DFT results

rock-salt cerium monosulfide
functional: r²SCAN
magnetization M: 0.00 μ_B/atom

Ba2Ga (space group I4/mmm)
functional: vdW-DF3-opt2
magnetization M: 0.00 μ_B/atom

Mg5Zn6 (space group Cmmm)
functional: r²SCAN
magnetization M: 0.00 μ_B/atom

Ga2STe (space group P3m1)
functional: vdW-DF-cx
magnetization M: 0.00 μ_B/atom

dolomite-type BaTi(BO3)2 (space group R-3)
functional: r²SCAN
magnetization M: 0.00 μ_B/atom

Ni3Ge2 (space group R-3m)
functional: r²SCAN
magnetization M: 0.00 μ_B/atom

La2PtZn (space group P21/m)
functional: r²SCAN
magnetization M: 0.00 μ_B/atom

Ca2TbRuO6 (space group P21/c)
functional: r²SCAN
remark: 4f moments left out
magnetization M: 0.00 μ_B/atom

As4Te3 (space group R-3m)
functional: r2SCAN+rVV10
magnetization M: 0.00 μ_B/atom

AgGaSnS4 (space group I-4)
functional: r2SCAN+rVV10
magnetization M: 0.00 μ_B/atom

MoNb3S6Se2 (space group Imm2)
functional: rev-vdW-DF2
magnetization M: 0.00 μ_B/atom

C4Hf3Mo (space group R-3m)
functional: r²SCAN
magnetization M: 0.00 μ_B/atom

HgNO2 (mercury(I) nitrite) (space group P21/c)
functional: r2SCAN+D4
magnetization M: 0.00 μ_B/atom

Zn3In2Te6 (space group C2)
functional: r2SCAN+U
magnetization M: 0.00 μ_B/atom

3R-CuO2Y
functional: r²SCAN
magnetization M: 0.00 μ_B/atom

AlGaMg (space group Pnma)
functional: r²SCAN
magnetization M: 0.00 μ_B/atom

As3GeS6 (space group R3)
functional: rev-vdW-DF2
magnetization M: 0.00 μ_B/atom

Sc2C (discandium carbide) (space group P-3m1)
functional: r²SCAN
magnetization M: 0.00 μ_B/atom

CaMgS2 (space group R-3m)
functional: r²SCAN
magnetization M: 0.00 μ_B/atom

Cr3Pt5 (space group Cmmm)
functional: r²SCAN
magnetization M: 0.40 μ_B/atom

Ba5In4S7Te4 (space group Imm2)
functional: HSE06+D3
magnetization M: 0.00 μ_B/atom

GeLi2SrTe4 (space group I-42m)
functional: r²SCAN
magnetization M: 0.00 μ_B/atom

AuGeNa (space group Pnma)
functional: r²SCAN
magnetization M: 0.00 μ_B/atom

ZnTa2O6 (zinc tantalate) (space group Imm2)
functional: r2SCAN+rVV10
magnetization M: 0.00 μ_B/atom